Computed values

According to r2SCAN+rVV10, α-PtO2 (P-3m1) has a cv at 298 K of 0.227 J g⁻¹ K⁻¹.

According to r²SCAN, melilite-type Sm2Be2GeO7 has a cv at 298 K of 0.409 J g⁻¹ K⁻¹.

According to r2SCAN+rVV10, Sr5P8 (strontium phosphide) (C2/m, no. 12) has a cv at 298 K of 0.427 J g⁻¹ K⁻¹.

According to r²SCAN, AgVOF4 (P21/c) has a cv at 298 K of 0.564 J g⁻¹ K⁻¹.

At the r2SCAN+U level, TiWO4 (P2/m) shows a cv at 298 K of 0.382 J g⁻¹ K⁻¹.

At the r²SCAN level, NaCuO (sodium copper oxide) (I4/mmm, no. 139) shows a cv at 298 K of 0.616 J g⁻¹ K⁻¹.

According to r²SCAN, orthorhombic Ca2Si (Pnma) has a cv at 298 K of 0.649 J g⁻¹ K⁻¹.

According to r2SCAN+rVV10, SrTe2F10 (C2/c, no. 15) has a cv at 298 K of 0.516 J g⁻¹ K⁻¹.

According to r²SCAN, ZnInF3 (zinc indium fluoride) (Pm-3m, no. 221) has a cv at 298 K of 0.487 J g⁻¹ K⁻¹.

At the r²SCAN level, Ca2MgNpN4 (I4/mmm) shows a cv at 298 K of 0.403 J g⁻¹ K⁻¹.

According to r²SCAN, Fr2TcF6 (P-3m1) has a cv at 298 K of 0.298 J g⁻¹ K⁻¹.

At the r2SCAN+rVV10 level, cesium triiodide (CsI3) (Pnma, no. 62) shows a cv at 298 K of 0.192 J g⁻¹ K⁻¹.

According to r2SCAN+rVV10, ordered Cd0.75Zn0.25Se (P-43m, no. 215) has a cv at 298 K of 0.267 J g⁻¹ K⁻¹.

At the r²SCAN level, Ti2Pd2GaBi (I-42d) shows a cv at 298 K of 0.240 J g⁻¹ K⁻¹.

At the r2SCAN+rVV10 level, HgBeTe2 (mercury beryllium telluride) (Pna2_1, no. 33) shows a cv at 298 K of 0.196 J g⁻¹ K⁻¹.

At the r²SCAN level, NiGaCr4S8 (nickel gallium chromium sulfide) (F-43m, no. 216) shows a cv at 298 K of 0.514 J g⁻¹ K⁻¹.

At the r²SCAN level, BaCaCuO3 (barium calcium copper oxide) (C2/m, no. 12) shows a cv at 298 K of 0.444 J g⁻¹ K⁻¹.

According to r²SCAN, potassium ditellurite (K2Te2O5) (P2_1/c, no. 14) has a cv at 298 K of 0.449 J g⁻¹ K⁻¹.

At the r²SCAN level, Ba2ZnSe2F2 (P-4m2) shows a cv at 298 K of 0.309 J g⁻¹ K⁻¹.

According to r2SCAN+rVV10, GeAs4Se8 (F-43m, no. 216) has a cv at 298 K of 0.310 J g⁻¹ K⁻¹.

At the r2SCAN+rVV10 level, Cu3NbTe2Se2 (Cmm2, no. 35) shows a cv at 298 K of 0.272 J g⁻¹ K⁻¹.

At the r²SCAN level, Rb2CaP2O6 (R-3m, no. 166) shows a cv at 298 K of 0.547 J g⁻¹ K⁻¹.

According to r2SCAN+rVV10, potassium triselenide (K2Se3) (Cmc2_1, no. 36) has a cv at 298 K of 0.383 J g⁻¹ K⁻¹.

At the r²SCAN level, AgMg2AlS4 (silver magnesium aluminum sulfide) (I-42m, no. 121) shows a cv at 298 K of 0.560 J g⁻¹ K⁻¹.

According to r²SCAN, SrZn2P2 (strontium zinc phosphide) (P-3m1, no. 164) has a cv at 298 K of 0.412 J g⁻¹ K⁻¹.

According to r²SCAN, YBi2O4Cl (P4/mmm, no. 123) has a cv at 298 K of 0.279 J g⁻¹ K⁻¹.

According to r²SCAN, aluminum hydroxide (Al(OH)3) (P2_12_12_1, no. 19) has a cv at 298 K of 1.06 J g⁻¹ K⁻¹.

At the r²SCAN level, CuWO3F2 (P2_1/m, no. 11) shows a cv at 298 K of 0.405 J g⁻¹ K⁻¹.

At the r2SCAN+rVV10 level, niobium oxytrifluoride (NbOF3) (Cmcm, no. 63) shows a cv at 298 K of 0.598 J g⁻¹ K⁻¹.

According to r²SCAN, Ba3Si6O12N2 (P-3, no. 147) has a cv at 298 K of 0.469 J g⁻¹ K⁻¹.

At the r²SCAN level, Zn2(SO3)(SO4) (P-1, no. 2) shows a cv at 298 K of 0.613 J g⁻¹ K⁻¹.

At the r²SCAN level, tetragonal silver indium sulfide shows a cv at 298 K of 0.322 J g⁻¹ K⁻¹.